First-principles data

## cubic SiGa (F-43m, cubic)
DFT-LDA results
density of states within about 0.2 eV of the Fermi level: 0.562 states/eV per atom
mean Fermi velocity: 7.826 10⁵ m/s

## orthorhombic HfZrNbN3 (Imm2, orthorhombic), -0.8% biaxial strain parallel to (001)
r2SCAN meta-GGA results
density of states within about 0.2 eV of the Fermi level: 0.302 states/eV per atom

## tetragonal Sn3Ge (P-4m2, tetragonal), -2.4% biaxial strain parallel to (001)
PW91 results
density of states within about 0.2 eV of the Fermi level: 0.091 states/eV per atom
energy relative to the unstrained cell: 8.134 meV/atom
mean in-plane stress, positive in tension: -1.674 GPa

## rhombohedral Nb5CN4 (R-3m, rhombohedral), under 6 GPa
revTPSS results
density of states within about 0.2 eV of the Fermi level: 0.406 states/eV per atom